Calculated properties

Within HSE06-D3(BJ)//r²SCAN+rVV10, the reaction C2H3O2* + H2O → AcOH + OH* at a full inhibitor layer of acetic acid (bound by AcOH + OH* → C2H3O2* + H2O; 0.7 per nm²) on methylated amorphous SiO2 (a model of SiOCH), with 2.8 Si-CH3 and 1.4 OH per nm² (1.45 nm² cell) (remark: r2SCAN+rVV10 missed its lab check on layers' densities and losses; one patch of a glass that a learned potential made; the slab may have a lower form) is found to have an activation barrier relative to the adsorbed state of 0.53 eV, a transition-state energy referenced to the reactants at infinite separation of 0.03 eV, an adsorbed-product state energy with respect to the isolated reactants of -0.48 eV, a ΔEr for non-interacting reactants going to non-interacting products of -0.01 eV and a desorption energy of the gaseous by-product of 0.47 eV. Within HSE06-D3(BJ)//r²SCAN+rVV10, the reaction GeH4(g) + H* → GeH3* + H2(g) (exchange with a surface group; the molecule's Ge atom gives one of its own H atoms to the leaving group, and takes the surface's) at a surface Si atom at a step's edge on H-covered Si(001)-2×1 with unrebonded SB steps (4.73 nm² cell) (remark: not checked against measurements; the saddle covers only part of the step) is found to have an Ea from the adsorbed state of 2.15 eV, an apparent barrier referenced to separated reactants of 1.85 eV, a reverse reaction barrier relative to the adsorbed product state of 2.18 eV and an overall energy barrier including desorption (largest rise from any state to a later one) of 2.15 eV.